DFT results

[r2SCAN+D3(BJ)] ordered In0.25Ga0.75Te0.75Se0.25 [P3m1], Ge-for-Ga substitution (site 1 of 3), 1 in 12: a-axis lattice constant = 4.061 Å, c lattice constant = 16.96 Å, average nearest-neighbor distance at the 4-coordinate dopant site = 2.645 Å, change in cell volume per atom = -0.528 %
[r²SCAN] hcp Al, Sn at a substitutional site, 1 in 48: a-axis lattice constant = 2.828 Å, c lattice constant = 4.697 Å, average nearest-neighbor distance at the 12-coordinate dopant site = 2.925 Å, change in cell volume per atom = 1.566 %
[r²SCAN] intermetallic Hf4FeCu3 [Pmmm], Cd-for-Cu substitution (next to 4 Cu, 2 Fe and 8 Hf), 1 in 12 (remark: doubtful: the cells may differ in a second way, such as a distortion that only some of them made, so their differences needn't come from the stated change): a-axis lattice constant = 3.117 Å, b = 4.537 Å, c lattice constant = 9.381 Å, average nearest-neighbor distance at the 14-coordinate dopant site = 3.004 Å
[r²SCAN] ordered Mg0.4Cd0.6Se0.4Te0.6 [I-4m2], Na-for-Mg substitution, 1 in 6: a-axis lattice constant = 4.488 Å, c lattice constant = 32.15 Å, average nearest-neighbor distance at the 4-coordinate dopant site = 2.982 Å, change in cell volume per atom = 1.226 %
[r²SCAN] Mg2Co3CuO8 [R3m], Rh substituting for Co, 1 in 6: a-axis lattice constant = 5.754 Å, c lattice constant = 14.31 Å, average nearest-neighbor distance at the 6-coordinate dopant site = 2.001 Å, change in cell volume per atom = 2.253 %
[r²SCAN] calcium hafnium nitride (CaHfN2) [R-3m], P-for-N substitution, 1 in 14: a-axis lattice constant = 3.322 Å, c lattice constant = 17.00 Å, average nearest-neighbor distance at the 6-coordinate dopant site = 2.538 Å, change in cell volume per atom = 4.211 %
[r²SCAN] Sc3Cu3SiGe2 [P31m], Pt substituting for Cu, 1 in 9: a-axis lattice constant = 6.501 Å, c lattice constant = 3.922 Å, average nearest-neighbor distance at the 12-coordinate dopant site = 2.816 Å, change in cell volume per atom = 0.699 %
[HSE06] CaGa2As2O7 [R32], F substituting for O (2-fold site), 1 in 21: a-axis lattice constant = 5.189 Å, c lattice constant = 24.13 Å, average nearest-neighbor distance at the 2-coordinate dopant site = 1.962 Å, change in cell volume per atom = 1.768 %
[r²SCAN] intermetallic Ba7Sr4Ca [P-3m1], La-for-Sr substitution (site 1 of 2), 1 in 16 (remark: doubtful: the cells may be in different spin or electronic states, so their differences needn't come from the stated change): a-axis lattice constant = 6.963 Å, c lattice constant = 17.16 Å, average nearest-neighbor distance at the 8-coordinate dopant site = 4.149 Å, change in cell volume per atom = -0.252 %
[r²SCAN] scandium cadmium indium oxide (ScCd3InO6) [R3m], Au-for-Cd substitution (site 2 of 3), 1 in 12: a-axis lattice constant = 3.493 Å, c lattice constant = 45.52 Å, average nearest-neighbor distance at the 4-coordinate dopant site = 2.245 Å, change in cell volume per atom = -0.447 %
[r²SCAN] CrVO4-type PVO4 [Cmcm], Si-for-P substitution, 1 in 6 (remark: not the ground state): a-axis lattice constant = 5.244 Å, b = 7.798 Å, c lattice constant = 6.300 Å, average nearest-neighbor distance at the 4-coordinate dopant site = 1.628 Å, change in cell volume per atom = -0.203 %
[r²SCAN] Ni2AuAgSn4 [C2/m]: a-axis lattice constant = 12.89 Å, b = 4.107 Å, c lattice constant = 7.123 Å, ρ = 9.482 g/cc, average nearest-neighbor distance ⟨dNN⟩ = 2.631 Å, angle between the a and c axes of the conventional cell = 123.6 degrees
[HSE06] ordered Mg0.5Cd0.5Se0.75Te0.25 [R3m]: a-axis lattice constant = 4.358 Å, c lattice constant = 42.67 Å, ρ = 4.529 g/cc, average nearest-neighbor distance ⟨dNN⟩ = 2.640 Å, smallest interatomic separation = 2.581 Å
[r2SCAN+D3(BJ)] VSnSe4 [C2/m]: a-axis lattice constant = 13.67 Å, b = 3.634 Å, c lattice constant = 12.76 Å, ρ = 5.784 g/cc, average nearest-neighbor distance ⟨dNN⟩ = 2.559 Å, angle between the a and c axes of the conventional cell = 118.4 degrees
[r²SCAN] Ca2HfPbO6 [P21/c], F substituting for O (site 1 of 3), 1 in 24: a-axis lattice constant = 5.623 Å, b = 5.863 Å, c lattice constant = 9.857 Å, average nearest-neighbor distance at the 3-coordinate dopant site = 2.300 Å, change in cell volume per atom = 1.608 %
[r²SCAN] Ba2Zn7Al [P-4m2], Au substituting for Zn (site 4 of 5), 7.14% Au: a-axis lattice constant = 4.463 Å, c lattice constant = 11.11 Å, average nearest-neighbor distance at the 5-coordinate dopant site = 2.703 Å, change in cell volume per atom = 0.166 %
[r²SCAN] platinum tin antimonide (Pt5SnSb) [P4/mmm], Cd-for-Sb substitution, 1 in 4: a-axis lattice constant = 4.029 Å, c lattice constant = 7.568 Å, average nearest-neighbor distance at the 8-coordinate dopant site = 2.722 Å, change in cell volume per atom = -0.228 %
[r²SCAN] lanthanum ruthenium indium boride (LaRu2In2B) [P4/mmm], P-for-B substitution, 1 in 4: a-axis lattice constant = 4.338 Å, c lattice constant = 6.110 Å, average nearest-neighbor distance at the 4-coordinate dopant site = 2.249 Å, change in cell volume per atom = 2.327 %
[r²SCAN] ordered Cd0.25Hg0.75S [Pmn21], Bi-for-Cd substitution, 1 in 4: a-axis lattice constant = 8.477 Å, b = 7.339 Å, c lattice constant = 6.857 Å, average nearest-neighbor distance at the 4-coordinate dopant site = 2.727 Å, change in cell volume per atom = 2.577 %
[r²SCAN] Ga6P3AsSb2 [P3m1]: a-axis lattice constant = 4.044 Å, c lattice constant = 19.86 Å
[r2SCAN+D3(BJ)] VPt2Se4Te2 [C2/m], I-for-Te substitution, 1 in 6: a-axis lattice constant = 6.637 Å, b = 11.16 Å, c lattice constant = 5.634 Å, average nearest-neighbor distance at the 3-coordinate dopant site = 2.728 Å, change in cell volume per atom = 2.465 %
[r²SCAN] β1-Cu3Al [Fm-3m], W substituting for Cu (next to 4 Al and 4 Cu), 1 in 24: a-axis lattice constant = 5.815 Å, average nearest-neighbor distance at the 8-coordinate dopant site = 2.585 Å, change in cell volume per atom = 1.713 %
[r²SCAN] bismuth manganese nickel oxide (Bi2MnNiO6) [P21/c]: a-axis lattice constant = 5.358 Å, b = 5.588 Å, c lattice constant = 9.347 Å
[r²SCAN] scandium hafnium germanide (Sc2HfGe2) [P4/mbm]: a-axis lattice constant = 7.148 Å, c lattice constant = 3.849 Å, ρ = 6.986 g/cc, average nearest-neighbor distance ⟨dNN⟩ = 2.761 Å, smallest interatomic separation = 2.754 Å
[r²SCAN] Ti2GeN [P63/mmc], Bi-for-Ti substitution, 6.25% Bi: a-axis lattice constant = 3.079 Å, c lattice constant = 13.03 Å, average nearest-neighbor distance at the 3-coordinate dopant site = 2.677 Å, change in cell volume per atom = 4.839 %
[r²SCAN] intermetallic Ir2RhGa6 [P-3m1], Si-for-Ga substitution (next to 4 Ir), 1 in 24: a-axis lattice constant = 4.150 Å, c lattice constant = 10.11 Å, average nearest-neighbor distance at the 4-coordinate dopant site = 2.416 Å, change in cell volume per atom = -0.414 %
[r²SCAN] cobalt carbide (Co2C) [Pnnm], Sn-for-Co substitution, 1 in 16: a-axis lattice constant = 4.139 Å, b = 4.513 Å, c lattice constant = 2.960 Å, average nearest-neighbor distance at the 3-coordinate dopant site = 2.446 Å, change in cell volume per atom = 3.680 %
[r²SCAN] ordered Mg0.25Cd0.75Te [I-42m]: a-axis lattice constant = 6.535 Å, c lattice constant = 13.07 Å
[rVV10] GeSbF5 [P1]: a-axis lattice constant = 5.778 Å, b = 6.240 Å, c lattice constant = 7.166 Å
[r²SCAN] scheelite-type BaWO4 [I41/a], Cd-for-W substitution, 1 in 8: a-axis lattice constant = 5.676 Å, c lattice constant = 12.82 Å, average nearest-neighbor distance at the 4-coordinate dopant site = 2.143 Å, change in cell volume per atom = 2.176 %
[r²SCAN] Pt2B [P63/mmc], F substituting for B, 1 in 8: a-axis lattice constant = 2.943 Å, c lattice constant = 10.36 Å, average nearest-neighbor distance at the 6-coordinate dopant site = 2.343 Å, change in cell volume per atom = 1.299 %
[r²SCAN] vanadium nickel phosphide (VNiP) [P-62m]: a-axis lattice constant = 5.798 Å, c lattice constant = 3.542 Å